Calculated properties

PET-OMat-S (machine-learned potential) predicts that tetragonal Ca6 N2 P1 Sb1 (#123) has a shear modulus (Hill average) of 51.11 GPa, a Young's modulus (Hill average) of 118.6 GPa, an elastic constant C11 of 131.3 GPa, an elastic constant C12 of 22.65 GPa, an elastic constant C13 of 21.08 GPa and an elastic constant C33 of 131.6 GPa.
PBEsol predicts that Ga2AlN3 (P3m1) (+1.6% biaxial strain in the (10-10) plane) has an energy relative to the unstrained cell of 6.651 meV/atom and a mean in-plane stress, positive in tension of 6.051 GPa.
PBEsol predicts that orthorhombic Co2 Pd1 Ru1 Si8 (#47) (at 4 GPa) has a volume of 13.5 Å³ per atom.
PBE predicts that Ba2LaNbO6 (Fm-3m) has a density of 5.981 g/cm³, a mean distance to the nearest neighbour of 2.259 Å, a lattice constant a of 8.746 Å and a mean distance from the La site to its 6 nearest neighbours of 2.370 Å. In the lab, it shows a = 8.592 Å (cubic).
PBE gives ZrTi2VO8 (Cm) (remark: doubtful: it includes the strain energy of another functional's geometry) an energy of formation of -2.92 eV per atom.
LDA gives trigonal Co1 Ni1 Pd1 Si6 (#156) (remark: doubtful: it includes the strain energy of another functional's geometry) an energy of formation of -0.46 eV per atom.
LDA gives monoclinic Cd1 Mn1 Te2 (#8) a mean electron mass of 1.15 electron masses.
PET-OMat-S (machine-learned potential) predicts that TaW2TiSe8 (Pmm2) (remark: doubtful: it includes the strain energy of another functional's geometry) has an energy of formation of -0.68 eV per atom.